Simulation summary

| Formula | Symmetry | System | Theory | Remark | Result |
|---|---|---|---|---|---|
| Σ5 (210)[001] symmetric tilt grain boundary of Cu3Au-type Al3Sc with substitutional Mn on Al sites | - | 2.68 at/nm² of solute | DFT-PBEsol | - | Mn solute magnetic moment 2.51 μ_B |
| IrAl (CsCl prototype), Σ5 (310)[001] symmetric tilt GB, Ru on Ir site | - | 0.85 nm² per solute atom | DFT-r2SCAN | not checked against measurements | ΔE_seg for the lowest-energy segregation site, bulk IrAl substitutional reference (negative = attractive) 0.30 eV |
| gas-phase dissociative ionization e⁻ + InH(OtBu) → In(OtBu) + H⁺ + 2 e⁻ | - | - | B2GP-PLYP-D3(BJ)//ωB97X-D3(BJ) | not checked against measurements | thermodynamic threshold (T = 0 K) 14.32 eV |
| CaRhIn | Pnma | r2SCAN structure, axes b < a < c | LAK | - | average Fermi velocity 5.91 ×10⁵ m/s |